Ga3NP2 (P3m1) | GGA-PBEsol | mean atomic volume 17.1 Å³ per atom